Simulation summary

Bi2OS2 (space group P4/nmm) / HSE06+D3 / mean atomic volume: 20.8 Å3/atom
Ti6Mn5Al intermetallic (space group Immm) / r²SCAN / mean atomic volume: 14.6 Å3/atom
ThPt2Zn4 intermetallic (space group P4_2/mnm) / r²SCAN / mean atomic volume: 17.3 Å3/atom
CsBaFe4As4 (cesium barium iron arsenide) (space group Cmmm) / r²SCAN / mean atomic volume: 22.6 Å3/atom